formula	case	theory	theoretical bandgap energy [eV]
InSr4Zn	(110) film, thickness ~8 Å, Ga replacing the outermost In atoms	optB88-vdW	0.00